| Compound | Space group | Method | Remark | net spin moment [μ_B/atom] | expt. |
|---|---|---|---|---|---|
| AlMoF$_{6}$ (aluminum molybdenum fluoride) | Fm$\bar{3}$m | PBE | - | 0.0 | - |
| VBr$_{3}$ (vanadium bromide) | C2/m | r2SCAN+U | the magnetic order is undecided | 0.5 | - |
| HfOs$_{2}$ Laves phase | - | PBE | - | 0.0 | - |
| Li$_{3}$(SO$_{4}$)Br | R3m | PBE | - | 0.0 | - |
| ZrTiNb$_{2}$S$_{8}$ (zirconium titanium niobium sulfide) | C2/m | r2SCAN | - | 0.0 | - |
| Eu-Ni-Ir compound EuNiIr | Cmcm | r2SCAN | - | 2.1 | - |
| orthorhombic NaMnO$_{2}$ | - | PBE+U | - | 0.0 | - |
| Cs$_{2}$YbCl$_{4}$ (cesium ytterbium chloride) | I4/mmm | r2SCAN | - | 0.0 | - |
| TlRaLaCuO$_{5}$ | P2$_{1}$ | r2SCAN | - | 0.0 | - |
| CsNbI$_{3}$ (cesium niobium iodide) | P6$_{3}$/mmc | r2SCAN+rVV10 | - | 0.0 | - |
| LiBF$_{4}$ | Cmcm | r2SCAN0 | - | 0.0 | - |
| CsBa$_{2}$YPa$_{2}$O$_{9}$ | P$\bar{3}$m1 | r2SCAN | - | 0.0 | - |
| Li$_{5}$MnO$_{3}$ (lithium manganese oxide) | P2$_{1}$/m | PBE | - | 0.0 | - |
| spinel MnCr2S4 | Fd-3m | r2SCAN+rVV10 | - | 0.9 | saturation moment per atom 0.171 μB (spinel, canted Yafet-Kittel spin structure) |
| Mg$_{5}$V$_{3}$O$_{8}$ (magnesium vanadium oxide) | C2 | r2SCAN+U | - | 0.0 | - |
| TiVNi$_{2}$Sb$_{2}$ (titanium vanadium nickel antimonide) | I$\bar{4}$2d | r2SCAN | the magnetic order is undecided | 0.0 | - |